Computed values

[rMS-RPBEl] TaPt (P4/mmm): volume per atom = 15.9 Å³/atom
[r²SCAN] TiNbCN (Pmma, orthorhombic): volume per atom = 10.4 Å³/atom
[HSE] PtRh (P4/mmm): density of states within about 0.2 eV of the Fermi energy = 1.251 states/eV per atom
[r²SCAN] SrCaY2Au4Zn4 (C2/m, monoclinic), (001) biaxial strain, ε = -1.2% (remark: doubtful: the average over energy may be far from the value at the Fermi level itself, and can even change the other way): density of states within about 0.4 eV of the Fermi energy = 0.578 states/eV per atom
[HISS] Mg2Sn2P3As (C2), +2.25% biaxial strain in the (001) plane, other dimensions held: minimum optical phonon frequency ω_min at the Γ point (imaginary modes negative) = 93.98 cm⁻¹
[r²SCAN] Mg2SeTe (I-42d, tetragonal), (100) biaxial strain, ε = -1.5% (remark: without LO-TO splitting): highest Γ-point phonon frequency = 307 cm⁻¹
[PET-OMAD-S (machine-learned potential)] VTiSiC3 (P3m1), +1.2% shear strain between [11-20] and [1-100]: strain energy = 0.481 meV/atom, shear stress = 1.133 GPa
[GGA-PBEsol] Ga2Al3P3Sb2 (Imm2, orthorhombic): direction-averaged hole mass mh (harmonic mean) = 0.332 m_0, Hill shear modulus = 39.20 GPa, Young's modulus (Voigt–Reuss–Hill average) = 98.96 GPa, Poisson's ratio (Hill) = 0.262, hardness (Vickers, empirical estimate) = 5.919 GPa
[HSE] Sn2GeSi (Fmm2, orthorhombic) (remark: doubtful: it includes the strain energy of another functional's geometry): E_f = 0.21 eV per atom
[HSE] Sr2LaTaSe6 (R-3, rhombohedral), at the lattice parameters of Ba2LaTaSe6: computed bandgap = 1.42 eV
[GGA-PBEsol] Ag3TeSe3Br (R3m, rhombohedral): computed bandgap = 0.60 eV
[PET-OMat-S (machine-learned potential)] CsZnSbCl6 (P312, trigonal): E_f = -1.40 eV per atom